1. Ba5Ir2O10 (space group C2221): PBEsol+U (remark: without LO-TO splitting) highest zone-center phonon frequency 704 cm-1
2. Mn3VO8 (space group Cmc21): r2SCAN+U (remark: without LO-TO splitting) highest zone-center phonon frequency 712 cm-1
3. Sc6Pd7Al16 (space group Fm-3m): r2SCAN meta-GGA (remark: without LO-TO splitting) highest zone-center phonon frequency 371 cm-1
4. AlTaTi (space group P63/mmc): r2SCAN meta-GGA (remark: without LO-TO splitting) highest zone-center phonon frequency 361 cm-1
5. BaF4Mg (space group Cmcm): r2SCAN meta-GGA (remark: has imaginary modes; without LO-TO splitting) highest zone-center phonon frequency 560 cm-1
6. NbO7P2 (space group Pca21): r2SCAN meta-GGA (remark: has imaginary modes; without LO-TO splitting) highest zone-center phonon frequency 1241 cm-1
7. Ge2S5 (space group P-1): r2SCAN+rVV10 (remark: without LO-TO splitting) highest zone-center phonon frequency 499 cm-1
8. Ca2O5SnZn (space group Cmc21): r2SCAN meta-GGA (remark: without LO-TO splitting) highest zone-center phonon frequency 664 cm-1
9. orthorhombic CoO3Tb: r2SCAN+U (remark: without LO-TO splitting) highest zone-center phonon frequency 686 cm-1
10. Gd2Ti4O11 (space group C2/c): r2SCAN meta-GGA (remark: without LO-TO splitting) highest zone-center phonon frequency 826 cm-1
11. La4O4SSe2 (space group Amm2): r2SCAN meta-GGA (remark: without LO-TO splitting) highest zone-center phonon frequency 477 cm-1
12. AlCoMnO4 (space group P4122): r2SCAN+U (remark: without LO-TO splitting) highest zone-center phonon frequency 714 cm-1